With BEEF-vdW, we obtain for the (100) surface of Cs2PdH4 (space group P42/mnm) (15.3 Å film) a calculated minimum direct band gap of 2.584 eV.